* CuTe in P21/c: r2SCAN+rVV10 shear modulus G 21 GPa, E 56 GPa
* Li2Mn3O4 in R-3m: DFT-r2SCAN largest atom-resolved magnetic moment 4.19 Bohr magnetons, magnetization 0.00 T, energy gain of the FM state over the most stable alternative spin configuration -84.8 meV per magnetic atom
* rhombohedral Zr2CN in R-3m: DFT-r2SCAN net magnetization 0.00 Bohr magnetons per atom
* monoclinic thorium tritelluride in P2_1/m: DFT-HSE06 calculated minimum direct band gap 1.11 eV
* tetragonal Ta4Nb2Si3 in I4/mcm: DFT-PBE heat of formation -0.57 eV atom⁻¹
* trigonal CaZnPb in P3m1: DFT-r2SCAN bulk modulus B 40 GPa
* TiNiSi-type LaPtSn in Pnma: DFT-PBE heat of formation -1.04 eV atom⁻¹
* cubic lithium borocarbide in F-43m: DFT-HSE06 calculated minimum direct band gap 4.95 eV
* trigonal Sc2Pt3Ga in P-3m1: DFT-r2SCAN cell volume per atom 16.7 Å3/atom
* tetragonal potassium lithium sulfate in I-4: DFT-HSE06 calculated minimum direct band gap 7.49 eV, ρ 2.30 g/cm³, formation energy with respect to competing phases 9 meV per atom; vs experiment: KLiSO4 (P63): density = 2.393 g/cm³ (293 K)
* trigonal Na2Co3S6 in P-31m: DFT-PBE net magnetization 0.08 Bohr magnetons per atom
* tetragonal GdMgAu5 in I-4m2: DFT-r2SCAN net magnetization 1.04 Bohr magnetons per atom